1. diamond cubic silicon (Fd$\bar{3}$m), defect pair of an interstitial Cl atom and a Se substitutional, charge 0, spin 1/2, about Cs symmetry, nucleus: Cl with 1 Si at 2.06 Å, part of the defect, 3.03 Å from the atom with the most spin: r²SCAN on HSE06 geometries (remark: probably depends on the cell's size; sensitive to the k-mesh) ³⁵Cl nuclear quadrupole coupling constant e²qQ/h -28.3 MHz, Voronoi spin population of the atom 0.017 electrons
2. baddeleyite (zirconia), defect pair of Cl substituting for O and Al substituting for Zr, charge +1, spin 1/2, on the O site with 3 Zr at a mean 2.09 Å, about C1 symmetry, nucleus: Cl with 1 Al at 2.31 Å, 2 Zr at 2.52 to 2.55 Å and 1 O at 2.63 Å, part of the defect, 2.63 Å from the atom with the most spin: r²SCAN on HSE06 geometries (remark: this charge is never the stable one) ³⁵Cl nuclear quadrupole coupling constant e²qQ/h 17.3 MHz, Voronoi spin population of the atom 0.058 electrons
3. α-alumina (R$\bar{3}$c), defect pair of Zr substituting for Al and Cl substituting for O, charge 0, spin 1, about C1 symmetry, nucleus: Cl with 3 Al at 2.11 to 2.26 Å and 1 Zr at 2.35 Å, part of the defect, 2.35 Å from the atom with the most spin: hybrid DFT (HSE06) (remark: the ground state is unsure) ³⁵Cl nuclear quadrupole coupling constant e²qQ/h 16.7 MHz, η$_{EFG}$ 0.82, Voronoi spin population of the atom 0.129 electrons, net s-electron spin within the atom's projector augmented-wave sphere -0.001 electrons, PAW-sphere p spin population of the atom -0.004 electrons, d contribution to the site's PAW-sphere spin magnetisation 0.053 electrons
4. 4H-silicon carbide, defect pair of Ti substituting for Si and Cl substituting for C, 4H polytype, charge +1, spin 1, on the quasi-cubic site of C and the quasi-cubic site of Si, about Cs symmetry, nucleus: Cl with 3 Si at 2.24 to 2.57 Å and 1 Ti at 2.41 Å, part of the defect, 2.41 Å from the atom with the most spin: hybrid DFT (HSE06) (remark: the ground state is unsure) ³⁵Cl nuclear quadrupole coupling constant e²qQ/h 15.7 MHz, η$_{EFG}$ 0.77, Voronoi spin population of the atom 0.051 electrons, net s-electron spin within the atom's projector augmented-wave sphere 0.007 electrons, PAW-sphere p spin population of the atom -0.003 electrons, d contribution to the site's PAW-sphere spin magnetisation 0.013 electrons